Simulation summary

When Ba₂UNpS₆ (space group P2₁/c, #14) is calculated with r2SCAN+rVV10, the avg. Bader charge (Ba) is 1.52 e, the avg. Bader charge (U) is 2.17 e, the avg. Bader charge (Np) is 1.92 e and the avg. Bader charge (S) is -1.19 e.
When V₇Ni₆ (space group R3̄m, #166) is calculated with r²SCAN, the avg. Bader charge (V) is 0.70 e and the avg. Bader charge (Ni) is -0.82 e.
When Sr9Bi3N2 (space group P-3m1) is calculated with r2SCAN+rVV10, the avg. Bader charge (Sr) is 1.26 e, the avg. Bader charge (Bi) is -2.16 e and the avg. Bader charge (N) is -2.01 e.
When CrMnCoSi (space group F-43m) is calculated with r²SCAN, the avg. Bader charge (Cr) is 0.67 e, the avg. Bader charge (Mn) is -0.10 e, the avg. Bader charge (Co) is -0.38 e and the avg. Bader charge (Si) is -0.19 e.
We ran r²SCAN on Li₃Tc₂O₆ (space group C2/m, #12) and found that its avg. Bader charge (Li) is 0.90 e, its avg. Bader charge (Tc) is 2.08 e and its avg. Bader charge (O) is -1.14 e.
When CaSn₅Br₁₂ (space group C2/m, #12) is calculated with r2SCAN+rVV10, the avg. Bader charge (Ca) is 1.55 e, the avg. Bader charge (Sn) is 1.18 e and the avg. Bader charge (Br) is -0.62 e.
When V₂Te (space group P4/nmm, #129) is calculated with r2SCAN+rVV10, the avg. Bader charge (V) is 0.32 e and the avg. Bader charge (Te) is -0.64 e.
When Hf2ZrCo2Pd2As4 (space group Pm) is calculated with r²SCAN, the avg. Bader charge (Hf) is 1.71 e, the avg. Bader charge (Zr) is 1.62 e, the avg. Bader charge (Co) is -0.19 e, the avg. Bader charge (Pd) is -0.51 e and the avg. Bader charge (As) is -0.91 e.
We ran r²SCAN on ThIr₂Ge₂ (space group P4/nmm, #129) and found that its avg. Bader charge (Th) is 1.95 e, its avg. Bader charge (Ir) is -1.21 e and its avg. Bader charge (Ge) is 0.24 e.
We ran r²SCAN on YAgGe₂S₆ (space group C2/c, #15) and found that its avg. Bader charge (Ag) is 0.49 e, its avg. Bader charge (Y) is 2.07 e, its avg. Bader charge (Ge) is 1.44 e and its avg. Bader charge (S) is -0.91 e.
We ran r2SCAN+U on CuNiPtO₄ (space group Imma, #74) and found that its avg. Bader charge (Cu) is 1.16 e, its avg. Bader charge (Ni) is 1.34 e, its avg. Bader charge (Pt) is 1.60 e and its avg. Bader charge (O) is -1.02 e.
We ran r²SCAN on LaMgCu5 (space group Pnma) and found that its avg. Bader charge (La) is 1.38 e, its avg. Bader charge (Mg) is 1.49 e and its avg. Bader charge (Cu) is -0.58 e.
We ran r²SCAN on Hf₆PdGa₂ (space group P6̄2m, #189) and found that its avg. Bader charge (Hf) is 0.87 e, its avg. Bader charge (Pd) is -2.15 e and its avg. Bader charge (Ga) is -1.55 e.
We ran r2SCAN+rVV10 on C₆N₄S₂Cl₂ (space group P2₁/c, #14) and found that its avg. Bader charge (C) is 0.41 e, its avg. Bader charge (N) is -1.34 e, its avg. Bader charge (S) is 1.60 e and its avg. Bader charge (Cl) is -0.15 e.
When TiNbPd₂ (space group P4/mmm, #123) is calculated with r²SCAN, the avg. Bader charge (Ti) is 1.24 e, the avg. Bader charge (Nb) is 0.79 e and the avg. Bader charge (Pd) is -1.02 e.
We ran r2SCAN+rVV10 on C₇H₂Cl₃N (space group P2₁/c, #14) and found that its avg. Bader charge (C) is 0.28 e, its avg. Bader charge (H) is 0.13 e, its avg. Bader charge (N) is -1.61 e and its avg. Bader charge (Cl) is -0.19 e.
We ran r²SCAN on Fe₃Ni (space group I4/mmm, #139) and found that its avg. Bader charge (Fe) is 0.15 e and its avg. Bader charge (Ni) is -0.46 e.
When Ru₂TaIn (space group P4/mmm, #123) is calculated with r²SCAN, the avg. Bader charge (Ru) is -0.93 e, the avg. Bader charge (Ta) is 1.34 e and the avg. Bader charge (In) is 0.51 e.
When Sr₆Ga₅ (space group Immm, #71) is calculated with r²SCAN, the avg. Bader charge (Sr) is 1.25 e and the avg. Bader charge (Ga) is -1.50 e.
When PdAg₂ (space group I4/mmm, #139) is calculated with r²SCAN, the avg. Bader charge (Pd) is -0.16 e and the avg. Bader charge (Ag) is 0.08 e.
When NH₄CaBr₃ (space group P2₁, #4) is calculated with r2SCAN+rVV10, the avg. Bader charge (Ca) is 1.57 e, the avg. Bader charge (N) is -1.15 e, the avg. Bader charge (H) is 0.48 e and the avg. Bader charge (Br) is -0.79 e.
When Sr₃Co₂O₆ (space group C2/m, #12) is calculated with r2SCAN+U, the avg. Bader charge (Sr) is 1.59 e, the avg. Bader charge (Co) is 1.58 e and the avg. Bader charge (O) is -1.32 e.
We ran r²SCAN on BaMg5In2 (space group Immm) and found that its avg. Bader charge (Ba) is 1.19 e, its avg. Bader charge (Mg) is 1.01 e and its avg. Bader charge (In) is -3.11 e.
When TlDySe₂ (space group R3̄m, #166) is calculated with r2SCAN+rVV10, the avg. Bader charge (Tl) is 0.58 e, the avg. Bader charge (Dy) is 1.87 e and the avg. Bader charge (Se) is -1.22 e.